1. In6N3PAs2 (P31m, No. 157), under 6 GPa: PET-MAD-S 1.6 (machine-learned potential) lowest optical phonon at the zone centre (negative if imaginary) 60.28 cm⁻¹
2. bismuthinite (Bi2S3), -2.4% uniaxial deformation along [001]: SCAN+rVV10 energy relative to the unstrained cell 2.245 meV/atom, uniaxial stress, positive in tension -1.429 GPa
3. ZnIn4N4S (R3m, No. 160), +2% biaxial strain parallel to (0001), zero out-of-plane strain: PET-OMAD-S (machine-learned potential) energy relative to the unstrained cell 10.95 meV/atom, mean in-plane stress, positive in tension 5.182 GPa
4. GaB2N2P (I-4m2, No. 119), under 3 GPa: DFT-r2SCAN (remark: without LO-TO splitting) highest zone-center phonon frequency 954 cm⁻¹
5. AgHg2InS4 (I-42m, No. 121), +3% uniaxial deformation along [001]: DFT (LDA) (remark: without LO-TO splitting) highest zone-center phonon frequency 314 cm⁻¹
6. TiCuIn (P63/mmc, No. 194): SevenNet-l3i5 (machine-learned potential) bulk modulus 114 GPa
7. CsRbOsO2F4 (Cm, No. 8), +3% biaxial strain parallel to (001), zero out-of-plane strain: DFT-r2SCAN mean distance to the nearest neighbour 2.153 Å, longest distance from Cs to its first shell of neighbours 3.423 Å
8. Ta3PdZn2 (P4/mmm, No. 123): DFT-PBEsol density of states within about 0.2 eV of the Fermi level 0.593 states/eV per atom, shear modulus (Hill average) 81.74 GPa, Young's modulus (Hill average) 214.5 GPa, elastic constant C11 325.0 GPa, elastic constant C12 121.9 GPa, elastic constant C13 138.7 GPa
9. CdIn4P4Se (R3m, No. 160): DFT-HSE06 computed smallest direct gap 1.215 eV
10. ScTiRe4 (F-43m, No. 216), lattice fixed to that of ScTiMn4: LDA+SOC density of states within about 0.2 eV of the Fermi level 0.737 states/eV per atom
11. CuTlO2 (R-3m, No. 166): DFT-PBEsol volume 15.3 Å³ per atom
12. AgHTe (P21/m, No. 11): DFT-r2SCAN formation energy 0.06 eV per atom